Calculated properties

At the r²SCAN+rVV10 level, monoclinic SnGe₃Si₂N₈ (Pm) (under +2.25% shear between [001] and [010]) shows a mean electron effective mass of 0.31 m_e.

At the r²SCAN+D4 level, hexagonal ordered InSe₀.₅S₀.₅ (P6̄m2) shows a mean electron effective mass of 0.16 m_e.

At the r²SCAN+rVV10 level, trigonal Al₅GaP₃As₃ (P3m1) (biaxial ε∥ = +1%, (0001) plane) shows a mean electron effective mass of 0.34 m_e.

According to GGA-PBEsol, tetragonal Hf₂GeSiO₈ (I4̄) has a mean electron effective mass of 1.29 m_e.

At the GGA-PBEsol level, trigonal LaYO₃ (lanthanum yttrium oxide) (P3m1) shows a mean electron effective mass of 0.97 m_e.

According to GGA-PBE, monoclinic CaSrLi₈B₄O₁₂ (P2/m) (under +1.5% shear between [001] and [010]) has a mean electron effective mass of 0.60 m_e.

At the LDA level, ScAlN2 (R-3m) (-1% biaxial strain in the (0001) plane) shows a mean electron effective mass of 0.31 m_e.

At the GGA-PBEsol level, rhombohedral ordered Ba₀.₂₅Sr₀.₇₅F₂ (R3̄m) ((0001) plane strained biaxially by +1%, remaining dimensions unchanged) shows a mean electron effective mass of 0.50 m_e.

According to PBE+D3(BJ), monoclinic AlGaInP₃ (Cc) has a mean electron effective mass of 0.12 m_e.

At the GGA-PBE level, SrHfTa2O8 (Cm) shows a mean electron effective mass of 1.05 m_e.

At the PBE+D3 level, a two-dimensional (2D) nanosheet of GaS (gallium(II) sulfide) shows a mean electron effective mass of 0.33 m_e.

At the vdW-DF-cx level, monoclinic ScLuSi₂O₇ (C2) (remark: doubtful) shows a mean electron effective mass of 2.12 m_e.

According to LAK, beta-silicon nitride has a mean electron effective mass of 0.51 m_e. Measurements on Si3N4 (amorphous) find an electron mass of 0.5 m_e (film, approximate value).

At the revTPSS level, pyrophanite (MnTiO3) (R-3) (-4.5% biaxial strain in the (0001) plane) (remark: doubtful) shows a mean electron effective mass of 2.15 m_e.

According to rev-vdW-DF2, Sn2Ge2SSe3 (Pm) (remark: doubtful: the k-points may have missed a band edge, or a crossing of bands) has a mean electron effective mass of 0.24 m_e.

At the LDA level, alpha-tin selenide (biaxial ε∥ = +1.2%, (100) plane) shows a mean electron effective mass of 0.16 m_e.

According to revPBE, rhombohedral AlGaO₃ (R32) has a mean electron effective mass of 0.33 m_e.

According to SCAN, a two-dimensional (2D) nanosheet of PtHfS₂Se₂ (isotropic in-plane strain of +0.8%) has a mean electron effective mass of 0.39 m_e.

At the GGA-PBE level, monoclinic GeHf₂O₆ (C2) shows a mean electron effective mass of 0.63 m_e.

According to r²SCAN, MgZn7S6Se2 (P3m1) has a mean electron effective mass of 0.19 m_e.

At the RPBE level, Hf2N2S (P63/mmc) (-4.5% biaxial strain in the (0001) plane) shows a mean electron effective mass of 0.39 m_e.

According to RPBE, cubic cesium germanium chloride (Pm3̄m) has a mean electron effective mass of 0.24 m_e.

At the GGA-PBE level, orthorhombic ordered W₀.₇₅Mo₀.₂₅S₂ (Imm2) (biaxial ε∥ = +2%, (010) plane) shows a mean electron effective mass of 0.53 m_e.

According to GGA-PBE, rock-salt RbH (Fm-3m) (-3% biaxial strain in the (001) plane) has a mean electron effective mass of 0.47 m_e.